{"formula": "Sc3NiPt2In3", "sg": "P-62m", "xc": "PBEsol+SOC", "root mean square Fermi speed [×10⁶ m/s]": 0.35, "coupling weighted logarithmic mean phonon energy [meV]": 12, "coupling weighted root mean square phonon energy [meV]": 17, "lambda times mean square phonon energy [meV²]": 140, "phonon energy below which half of lambda lies [meV]": 13, "highest phonon energy [meV]": 31}
{"formula": "Pt3Sn4", "sg": "R-3m", "xc": "r2SCAN", "root mean square Fermi speed [×10⁶ m/s]": 0.99, "coupling weighted logarithmic mean phonon energy [meV]": 8.3, "coupling weighted root mean square phonon energy [meV]": 11, "lambda times mean square phonon energy [meV²]": 53, "phonon energy below which half of lambda lies [meV]": 7.7, "highest phonon energy [meV]": 24}
{"formula": "WMo3", "sg": "Fm-3m", "xc": "r2SCAN", "root mean square Fermi speed [×10⁶ m/s]": 0.83, "coupling weighted logarithmic mean phonon energy [meV]": 22, "coupling weighted root mean square phonon energy [meV]": 24, "lambda times mean square phonon energy [meV²]": 200, "phonon energy below which half of lambda lies [meV]": 23, "highest phonon energy [meV]": 33}
{"formula": "W", "xc": "r2SCAN", "root mean square Fermi speed [×10⁶ m/s]": 0.97, "coupling weighted logarithmic mean phonon energy [meV]": 19, "coupling weighted root mean square phonon energy [meV]": 20, "lambda times mean square phonon energy [meV²]": 110, "phonon energy below which half of lambda lies [meV]": 20, "highest phonon energy [meV]": 28}
{"formula": "YMgAg", "sg": "P-62m", "xc": "r2SCAN", "root mean square Fermi speed [×10⁶ m/s]": 0.40, "coupling weighted logarithmic mean phonon energy [meV]": 11, "coupling weighted root mean square phonon energy [meV]": 14, "lambda times mean square phonon energy [meV²]": 85, "phonon energy below which half of lambda lies [meV]": 12, "highest phonon energy [meV]": 32}
{"formula": "Sr2Cu6P5", "sg": "I4/mmm", "xc": "r2SCAN", "root mean square Fermi speed [×10⁶ m/s]": 0.55, "coupling weighted logarithmic mean phonon energy [meV]": 11, "coupling weighted root mean square phonon energy [meV]": 18, "lambda times mean square phonon energy [meV²]": 130, "phonon energy below which half of lambda lies [meV]": 8.8, "highest phonon energy [meV]": 44}
{"formula": "SrRh6SiAs3", "sg": "P-6m2", "xc": "r2SCAN", "root mean square Fermi speed [×10⁶ m/s]": 0.38, "coupling weighted logarithmic mean phonon energy [meV]": 18, "coupling weighted root mean square phonon energy [meV]": 20, "lambda times mean square phonon energy [meV²]": 150, "phonon energy below which half of lambda lies [meV]": 19, "highest phonon energy [meV]": 46}
{"formula": "ThAu2Al2", "sg": "P4/nmm", "xc": "PBEsol+SOC", "root mean square Fermi speed [×10⁶ m/s]": 0.54, "coupling weighted logarithmic mean phonon energy [meV]": 11, "coupling weighted root mean square phonon energy [meV]": 17, "lambda times mean square phonon energy [meV²]": 100, "phonon energy below which half of lambda lies [meV]": 9.3, "highest phonon energy [meV]": 44}
{"formula": "CaZn", "sg": "Cmcm", "xc": "r2SCAN", "root mean square Fermi speed [×10⁶ m/s]": 0.59, "coupling weighted logarithmic mean phonon energy [meV]": 11, "coupling weighted root mean square phonon energy [meV]": 14, "lambda times mean square phonon energy [meV²]": 75, "phonon energy below which half of lambda lies [meV]": 12, "highest phonon energy [meV]": 23}
{"formula": "Zr2SnC MAX phase", "xc": "r2SCAN", "root mean square Fermi speed [×10⁶ m/s]": 0.69, "coupling weighted logarithmic mean phonon energy [meV]": 20, "coupling weighted root mean square phonon energy [meV]": 30, "lambda times mean square phonon energy [meV²]": 330, "phonon energy below which half of lambda lies [meV]": 21, "highest phonon energy [meV]": 70}
{"formula": "Pd3Ga7", "sg": "Im-3m", "xc": "r2SCAN", "root mean square Fermi speed [×10⁶ m/s]": 0.94, "coupling weighted logarithmic mean phonon energy [meV]": 11, "coupling weighted root mean square phonon energy [meV]": 14, "lambda times mean square phonon energy [meV²]": 71, "phonon energy below which half of lambda lies [meV]": 10, "highest phonon energy [meV]": 32}
{"formula": "Y2Ir2Cu", "sg": "Immm", "xc": "r2SCAN", "root mean square Fermi speed [×10⁶ m/s]": 0.45, "coupling weighted logarithmic mean phonon energy [meV]": 11, "coupling weighted root mean square phonon energy [meV]": 13, "lambda times mean square phonon energy [meV²]": 74, "phonon energy below which half of lambda lies [meV]": 10, "highest phonon energy [meV]": 28}